Calculated properties

Within PBEsol, the band of the C-C stretch of CH bonded to two C and Ru (the highest in wavenumber of 5 such; 2 modes per cell) at the reacting site after the step RuCp2 → Ru(C5H5)* + C5H5* on bare Ru(0001) surface (slab model with a cell area of 1.0 nm²) (remark: the product may have lower forms) is found to have a bond length averaged over the stretching bonds of 1.429 Å. A Zn atom (bonded to 2 C, and to N and 2 Ta of the surface) of intact adsorbed ZnEt2 on bare cubic TaN(100), distorted (coverage 0.65 per nm²) was studied in r2SCAN ΔSCF on r2SCAN+rVV10 geometries (remark: not checked against measurements; the thin slab distorts; the surface is metastable, as it has a lower form; the slab is probably too thin, so it may be 0.4 eV off), where its work-function-corrected Zn 2p3/2 core-level shift relative to Zn bonded to 2 C in gaseous ZnEt2 (adsorbate-free surface Φ added) equals -2.69 eV, its initial-state part of the Zn 2p3/2 shift (relative to Zn bonded to 2 C in gaseous ZnEt2, after adding the adsorbate-free surface's work function) equals 0.10 eV and its final-state (screening) part of the Zn 2p3/2 shift (relative to Zn bonded to 2 C in gaseous ZnEt2, after adding the adsorbate-free surface's work function) equals -2.79 eV. Within HSE06 ΔSCF on r2SCAN geometries, an O atom (of a hydroxyl; neighbours Zn at 2.00 Å (which has 4 O), Zn at 2.06 Å (4 O), Zn at 2.11 Å (4 O); H at 0.987 Å; 0.99 Å from the defect) at interstitial H (charge +1; as a hydroxyl; nearest metals Zn at 2.4 Å, Zn at 2.4 Å, Zn at 2.7 Å, In at 2.8 Å and Ga at 2.9 Å) in amorphous InGaZnO4 of low density (5.24 g/cm³) (remark: a learned potential made the glass; includes a lasting rearrangement of the glass; without the cell's charged background, about 0.2 eV higher per unit of positive charge) is found to have an O 1s core-level shift (CLS) from the mean O binding energy in the pristine film of 0.87 eV. Within CCSD(T)//ωB97X-D3(BJ), the gas-phase dissociative ionization e⁻ + Bi(NMe2) → Bi + NMe2⁺ (rearranged) + 2 e⁻ (remark: not checked against measurements; a ground state's spin is unsure) is found to have a thermochemical threshold at 0 K of 7.20 eV. Within harmonic transition-state theory on RPBE//rev-vdW-DF2, the CH3CH2OH* → CH2CH2OH* + H* step on the (111) facet of Ir precovered with 1.9 hfac per nm² (1.61 nm² cell, hfac: hexafluoroacetylacetonate) (remark: the reactant is unbound in this method, so this means little) is found to have a log10(kf/s⁻¹) at 200 °C of 4.4, a log10(kf/s⁻¹) at 300 °C of 5.8 and a log10(kf/s⁻¹) at 400 °C of 6.8. a 2-QL In2S3 film (α-In2Se3 prototype) with AcBbA–BcCaB stacking and a tetrahedral–tetrahedral interface (+2% equibiaxial strain, bottom-up stacking notation, uppercase anions) was studied in LDA (remark: not checked against measurements; a layer's own planes slip at some shifts, so it may keep its form only by symmetry), where its vacuum-aligned VBM (upper-side vacuum) equals -7.222 eV and its conduction band minimum relative to the top vacuum level equals -6.384 eV. a near-interfacial As-centered dangling bond (back-bond atoms: 2 Ga) in Al2O3-covered, As-terminated GaAs(001) (0.7 Å into the GaAs from interface 1, the upper As-terminated (001) face of GaAs against Al2O3, total charge 0, reaction: among the atoms of As• + NH3, a step that breaks As-As, Al-N and N-H and forms As-N, As-H and Al-N) was studied in r2SCAN (remark: one path at one site in one model; a more direct path may be much lower; not checked against measurements), where its Ea,fwd equals 2.59 eV and its reverse activation energy equals 1.84 eV. Within PBEsol ΔSCF on HSE06 geometries, a Hf atom (bonded to 5 O at 1.87 to 2.10 Å; 3.6 Å from the defect's centre; 4.0 Å into the amorphous HfO2 from the SiO2/HfO2 interface nearest the channel's lower face) at interstitial H (charge +1; 2.4 Å into the amorphous HfO2 from the SiO2/HfO2 interface nearest the channel's lower face) in a stack of HfO2/SiO2 on Si(110) (remark: atoms' shifts narrowly missed their lab check; one small model of the interface; a final state kept from drawing electrons into an empty level; the frozen core made Hf's shifts 21% too large in test molecules) is found to have a Hf 4f core-level shift with respect to the mean binding energy in the interior of a-HfO2 without the defect of -0.29 eV, an initial-state component of the Hf 4f binding-energy shift, referenced to the average peak position inside the pristine a-HfO2 of -0.38 eV and a core-hole relaxation contribution to the Hf 4f chemical shift vs. the defect-free a-HfO2 interior average of 0.09 eV.